Calculated properties

## I2O5 (C2)
PBEsol results
mass per unit volume: 5.39 g cm⁻³
experiment: I2O5 (P21/c): density 5.08 g/cm³

## La2BeN2 (I4/mmm)
r2SCAN+rVV10 results
average volume per atom: 16 A^3/atom